Cs2SiCl3I3 (R3m)
functional: GGA-PBE
remark: without LO-TO splitting
highest zone-center phonon frequency: 372 cm⁻¹

MgZnGe₂O₆ (R3, No. 146)
functional: PW91
remark: doubtful
hole mass (harmonic mean over directions): 2.315 m_e

Y₃AlN₄ (R3̄m, No. 166)
functional: HSE
theoretical smallest direct gap: 2.247 eV

La₂Ru₆InSi₃ (Pmm2, No. 25), -1.5% uniaxial strain along [001]
functional: GGA-PBE
theoretical band gap: 0.00 eV

Bi₂Sb₂SeTe₅ (Cm, No. 8)
functional: PET-OMAD-S (machine-learned potential)
volume: 31.7 Å³ per atom

IrAgCuIn (Pmmm, No. 47), -1.5% biaxial strain in the (001) plane
functional: vdW-DF-C09
theoretical band gap: 0.00 eV

ZrPt₃Si₃Ge (Pm, No. 6), at 4 GPa
functional: LDA
density of states within about 0.2 eV of the Fermi level: 0.422 states/eV per atom

MgZnO₂ (R3̄m, No. 166), -3% biaxial strain in the (0001) plane
functional: GGA-PBEsol
static dielectric constant: 13.9

forsterite (Mg₂SiO₄), at 2.5 GPa
functional: r²SCAN
mean electron effective mass: 0.43 electron masses

Pt₄Ni₄Ge₃Sn₅ (Pm, No. 6)
functional: GGA-PBEsol
mean distance from the Sn site to its first shell of neighbours: 2.778 Å

ZrTi₂GeO₈ (Cm, No. 8), +3% shear strain between [100] and [010]
functional: LDA
remark: doubtful
hole mass (harmonic mean over directions): 2.354 m_e

BeSnAs2 (R3m)
functional: GGA-PBEsol
formation energy: -0.09 eV per atom